First-principles data

| formula | space group | system | functional | remark | result |
|---|---|---|---|---|---|
| cristobalite-like germanium(IV) selenide | I-42d | copper at the germanium position (Cu_Ge) | r2SCAN+rVV10 with HSE06 band edges | less sure for a partly filled d or f shell; this method missed its lab check | E(0/−) - E_VBM 0.78 eV; E_CBM - E(0/−) 1.59 eV; E(−/2−) - E_VBM 1.29 eV; E_CBM - E(−/2−) 1.09 eV |
| paraguanajuatite (bismuth triselenide) | - | zinc at the bismuth position (Zn_Bi) | DD-RSH-CAM + a hydrogenic model with r2SCAN's band mass | spin-orbit coupling matters here, and is left out; this method missed its lab check | E(0/−) - E_VBM 0.00 eV; E_CBM - E(0/−) 0.75 eV |
| tetragonal barium titanium oxide | - | vanadium at the barium position | HSE06 hybrid DFT | the perfect host is probably unstable at 0 K; less sure for a partly filled d or f shell; the host's gap is unsure; this method missed its lab check | E(3+/+) - E_VBM 1.78 eV; E_CBM - E(3+/+) 1.56 eV; E(+/0) - E_VBM 3.19 eV; E_CBM - E(+/0) 0.15 eV |
| α-quartz GeO2 | P3121 | Se on O's site | r2SCAN with HSE06 band edges | the host's gap may be too narrow | E(+/0) - E_VBM 2.16 eV; E_CBM - E(+/0) 3.32 eV |
| alpha-aluminium oxide | - | carbon at the oxygen position (C_O), net spin moment: 1 μB for charge +3, 0 μB for charge +2 | HSE06 hybrid DFT | it has rearranged away from the named sites | E(3+/2+) - E_VBM 2.33 eV; E_CBM - E(3+/2+) 5.79 eV |
| an extra Y atom in amorphous SiBCN with 8% H | - | mean over cells' lowest sites | DD-PBE0 on r2SCAN geometries | not checked against measurements; the glass is a bond-switching model; the guest binds to a flaw of the glass in some cells; a charge between them is left out, as it didn't stay on the guest | E(3+/+) - E_VBM 1.18 eV |
| bixbyite lanthanum(III) oxide | - | carbon at the lanthanum position (C_La), Wyckoff 24d, CN = 6 (O), d_avg = 2.45 Å | G0W0@r2SCAN + r2SCAN relaxation energies | r2SCAN misplaces the host's 4f levels; a lower state may be missing; the host's gap may be too narrow; not converged with the cell's size; not checked against measurements | E(+/−) - E_VBM 3.62 eV |
| 1T-hafnium disulphide | P-3m1 | nickel interstitial defect (Ni_i) | HSE06 hybrid DFT | a lower state may be missing; less sure for a partly filled d or f shell; a charge may not be stable; this method missed its lab check | E(2+/+) - E_VBM 1.27 eV; E_CBM - E(2+/+) 0.60 eV; E(+/0) - E_VBM 1.35 eV; E_CBM - E(+/0) 0.51 eV |
| cubic perovskite strontium titanium oxide | - | lithium interstitial defect (Li_i) | HSE06 + a hydrogenic model with r2SCAN's band mass | a lower state may be missing; the host's gap is unsure; this method missed its lab check | E(+/0) - E_VBM 3.33 eV; E_CBM - E(+/0) 0.00 eV |
| α-quartz silicon dioxide | P3221 | zirconium at the silicon position next to a silicon vacancy (Zr_Si–V_Si), energetically preferred configuration in each charge state | r2SCAN meta-GGA | not checked against measurements | E(0/−) - E_VBM 1.59 eV |
| monoclinic hafnium dioxide | P21/c | calcium at the hafnium position next to a hydrogen interstitial defect (Ca_Hf–H_i), M_tot = 0 μ_B at q = +1, M_tot = 1 μ_B at q = 0, metastable state at q = 0 | HSE06 hybrid DFT | one charge is never the lowest (negative U) | E(+/0) - E_VBM 1.19 eV; E_CBM - E(+/0) 4.53 eV |
| Mo-substitutional Pb in freestanding ML 2H-MoS2 | - | - | HSE06 hybrid DFT | the same atoms are lower as another defect; such values missed their lab check | E(+/0) - E_VBM 0.42 eV; E_CBM - E(+/0) 1.80 eV; vacuum-referenced (+1/0) charge transition level -5.95 eV; E(0/−) - E_VBM 1.25 eV; E_CBM - E(0/−) 0.97 eV; vacuum-referenced (0/-1) charge transition level -5.12 eV |